BiCu3Se4 in I-42m by hybrid DFT (HSE06) -> net moment 0.0 μB per atom
TaAu3 in I4/mmm by DFT (r2SCAN) -> net moment 0.0 μB per atom
chalcopyrite BeSiSb2 in I-42d by HSEsol -> net moment 0.0 μB per atom
LaPdGa6 in P4/mmm by DFT (r2SCAN) -> net moment 0.0 μB per atom